r²SCAN+rVV10 gives a gain peak (mostly the Si-H stretch of SiH bonded to three Si) in the infrared difference spectrum (after less before, reacting groups only, field normal to the surface, 20 cm-1 line width) of the step H* + H* → H2(g) (with one atom from each of two neighbouring top atoms that aren't dimerised (SiH-H and SiH-H); each site atom also has an outer H) on Si(001)-(2×1) surface covered with adsorbed hydrogen (2.4 nm² supercell) (remark: not checked against measurements; this method's intensities are noisy on Si and Ge, and weak ones by twofold or more; the product may have lower forms) an infrared intensity gained (per cell, as that of one line of the same height) of 27 km/mol.

r²SCAN+rVV10 predicts that a gain peak (mostly the antisymmetric C-H stretch of CH3 bonded to N) in the infrared difference spectrum (after less before, reacting groups only, field normal to the surface, 20 cm-1 line width) of the step O-H* + SiMe2(NMe2)2 → O-SiMe2(NMe2)* + HNMe2 on Q³ α-cristobalite SiO2(101) surface (4.9 SiOH nm⁻²) (1.6 nm² supercell) (remark: not checked against measurements; the product may have lower forms) has an infrared intensity gained (per cell, as that of one line of the same height) of 15 km/mol.